1. Ta diffusion along the coincidence interface of Ru(0001) with Ta-terminated WC-type TaN(0001), matched at 16:13 surface cells, rotated by 13.9°, TaN strained by 2.2% and 2.2%: RPBE (remark: the same calculation in r2SCAN missed its lab check; an idealized interface) substitutional Ta energy relative to the most stable Ta site there 0.00 eV